DFT results

* DyMn6Sn6 in P6/mmm, #191: r2SCAN volume 19 Å³/atom
* SrSCl in Immm, #71: AMSET (on r²SCAN's bands) mobility of electrons in the photodiode 10.7 cm²/(V s), mobility of holes in the photodiode 2.8 cm²/(V s)
* Li3Ho5S8 in R-3m, #166: r2SCAN formation energy -2.2 eV/atom
* MgPt7Ge2 in I4/mmm, #139: Meep, on r²SCAN wire-grid extinction ratio at 365 nm 25.9 dB, wire-grid transmittance at 365 nm 67 %
* Sr2SiO4 in Imma: r2SCAN formation energy -3.1 eV/atom [experimental value: Sr2SiO4 (phase not stated): formation enthalpy = -2304.5 kJ/mol, or -3.4121 eV/atom (298 K)]
* ordered Mg0.25Cd0.25Zn0.5Te in I-4, #82, temperature: 300, bands: hse06, carriers: electrons, doping: 19: strained cells' levels (r²SCAN, without spin-orbit coupling) electrons' deformation potential 5.6 eV
* TaTe5 in Cmcm, #63, wavelength: 633, thickness: 10: r²SCAN, for the best-conducting or the mean polarisation (remark: above a zero of ε1 at 1.93 eV that is too damped to count) energy of the lowest plasmon for the best-conducting or the mean polarisation 17.56 eV
* Ca2ZnGa3 in Cm, #8: r2SCAN ratio of the second-greatest to the greatest of the three principal plasma energies 0.88, share of sunlight that a flat surface absorbs 45 %, transmittance of daylight through a film 200 nm thick 0.00 %, plasmonic quality −ε1/ε2 at 555 nm 0.00, reflectance at 555 nm 57 %, contrast of the reflectance between polarisations at 555 nm 4 points
* Tc4FeAl5 in Pmmm: r2SCAN density 6.91 g/cm³, energy above competing phases 168 meV/atom, cohesive energy 5.05 eV/atom, states at Fermi level 0.47 per eV per atom
* ScHfN2 in P63/mmc: r2SCAN (remark: the magnetic order is undecided) magnetic moment 0.1 μB/atom
* Re12Os17 in I-43m: r2SCAN volume 15 Å³/atom
* Ag3AsSe4 in Pmn2_1, #31: r2SCAN electronic permittivity by r2SCAN 10.36
* ScNiSi in Pnma: r²SCAN, from the optical spectrum plasma energy of the free electrons 3.38 eV
* Al2MoO6 in P4_2/mnm, #136: DD-r²SCANH with spin-orbit coupling theoretical band gap 2.8 eV
* ordered ScSe0.75S0.25 in Cmmm, #65, (201) facet: PBEsol surface energy 0.6 J/m2
* AgZnGaS3 in I-42d, #122: HSE06 magnetic moment 0.0 μB/atom
* Mg2MnPd6 in Pnma, (001) surface: r2SCAN work function 4.1 eV
* MgAs2 in I4122: strained cells' levels (r²SCAN, without spin-orbit coupling) electrons' deformation potential 1.7 eV
* Sn(SeO4)2 (tin(IV) selenate) in C2/c, #15: r²SCAN+rVV10 volume 14 Å³/atom
* Mg5Ag in Amm2, #38: r2SCAN resistivity at 300 K of a square wire 8 nm wide in r2SCAN, with any correction for spin-orbit coupling 18.4 μΩ cm, Drude lifetime of the electrons at 300 K in r2SCAN, with any correction for spin-orbit coupling 22.9 fs, phonon-limited resistivity at 77 K by Ziman's formula in r2SCAN, with any correction for spin-orbit coupling 0.78 μΩ cm, plasma energy in r2SCAN, with any correction for spin-orbit coupling 6.32 eV, rise of the phonon-limited resistivity with temperature at 300 K in r2SCAN, with any correction for spin-orbit coupling 0.371 % per K, ratio of the highest to the lowest resistivity by direction 1.20
* CaZnO2 in Pnma: r2SCAN density-of-states mass of the electrons 0.37 mₑ, density-of-states mass of the holes 4.57 mₑ, electrons' least distance to the next band, among the states near their edge 1.17 eV, electron mass in the lightest direction 0.34 mₑ, electron mass in the heaviest direction 0.43 mₑ, distance from the electrons' edge to the other spin's 0.00 eV
* NbCoB2 in Pnma, #62: r2SCAN ratio of the second-greatest to the greatest of the three principal plasma energies 0.93, share of sunlight that a flat surface absorbs 43 %, transmittance of daylight through a film 200 nm thick 0.00 %, plasmonic quality −ε1/ε2 at 555 nm 0.00, reflectance at 555 nm 52 %, contrast of the reflectance between polarisations at 555 nm 6 points
* NdAgZn2 in Pnma, #62: r²SCAN, from the optical spectrum plasma energy of the free electrons 3.06 eV
* HfNb2C3 in P-3m1, #164: r2SCAN spin polarisation of the current, negative for the minority spin 0.00 %, lowest plasma frequency of any direction 4.85 eV, highest plasma frequency of any direction 5.68 eV, resistivity times mean free path 12.3 10⁻¹⁶ Ω m², resistivity times mean free path, along the best axis 11.4 10⁻¹⁶ Ω m², resistivity times mean free path, along the worst axis 14.6 10⁻¹⁶ Ω m²